{"formula": "a 2-atom Ti cluster on α-cristobalite SiO2(101) with 4.9 single silanols per nm²", "xc": "r²SCAN+rVV10", "remark": "this method missed its lab check; reactions weren't searched for, so a lower one may exist", "relative energy of the surface-bond-cleaving geometry versus the lowest-lying intact geometry [eV]": -4.07}
{"formula": "Mo2/Al(111)", "xc": "r²SCAN+rVV10", "remark": "this method missed its lab check; reactions weren't searched for, so a lower one may exist", "relative energy of the surface-bond-cleaving geometry versus the lowest-lying intact geometry [eV]": -0.06}
{"formula": "a 4-atom Mo cluster on θ-TaN(0001), with a full layer of NH in the places of the next N", "xc": "PBEsol", "remark": "an idealized termination; the same calculation in r2SCAN+rVV10 missed its lab check; reactions weren't searched for, so a lower one may exist", "relative energy of the surface-bond-cleaving geometry versus the lowest-lying intact geometry [eV]": -1.75}
{"formula": "a 3-atom Rh cluster on TiN(111), with a full layer of O in the places of the next N, and H on one O in three", "xc": "r²SCAN+rVV10", "remark": "an idealized termination; this method missed its lab check; reactions weren't searched for, so a lower one may exist", "relative energy of the surface-bond-cleaving geometry versus the lowest-lying intact geometry [eV]": -2.23}
{"formula": "6-atom Ag cluster on Si(100)-(2×1):H with one H on each dimer atom", "xc": "r²SCAN+rVV10", "remark": "this method missed its lab check; reactions weren't searched for, so a lower one may exist", "relative energy of the surface-bond-cleaving geometry versus the lowest-lying intact geometry [eV]": -0.63}
{"formula": "W3 cluster on defective freestanding 1L-MoS₂, with 1 of every 16 top-face S atoms missing", "xc": "r²SCAN+rVV10", "remark": "this method missed its lab check; reactions weren't searched for, so a lower one may exist", "relative energy of the surface-bond-cleaving geometry versus the lowest-lying intact geometry [eV]": -2.67}
{"formula": "a 4-atom Cu cluster on Ru(0001), with a full layer of H in fcc hollows", "xc": "r²SCAN+rVV10", "remark": "this method missed its lab check; reactions weren't searched for, so a lower one may exist", "relative energy of the surface-bond-cleaving geometry versus the lowest-lying intact geometry [eV]": -0.39}